Simulation summary

[DFT-r2SCAN] InMg₃ (P6₃/mmc), Sn-for-In substitution (Sn_In), site fraction 1/12: electronic density of states near the Fermi level (within about 0.4 eV) = 0.408 states/eV per atom
[DFT-r2SCAN] Mo₅WTa₂N₈ (P3m1): electronic density of states near the Fermi level (within about 0.4 eV) = 0.345 states/eV per atom
[MACE-MPA-0 (machine-learned potential)] ZrTi2Pt9 (P-3m1): compression modulus = 244 GPa
[SevenNet-l3i5 (machine-learned potential)] SrYF5 (C2/c), H substituting for F (2-fold site), 1 in 20: ΔE_sub = 5.3 eV
[DFT-HSE06] CuAgO₂ (P6₃/mmc), Zn-for-Cu substitution (Zn_Cu), site fraction 1/8: electronic density of states near the Fermi level (within about 0.4 eV) = 0.106 states/eV per atom, spin polarization near the Fermi level = -24.66 %, total spin magnetic moment of the cell = 15 μ_B, maximum local spin moment = 1.068 μ_B
[BEEF-vdW] PdRhIr (P-3m1), (10-10) facet, film 4.7 angstroms in thickness: work function φ = 5.4 eV
[PET-OMat-S (machine-learned potential)] In3GaAs4 (P-4m2), neutral As interstitial, 32-atom cell, from the pure elements: E_form = 2.3 eV
[optPBE-vdW] PtFeMnTi (F-43m), (110) facet, film 4.2 angstroms in thickness (remark: doubtful): work function φ = 4.5 eV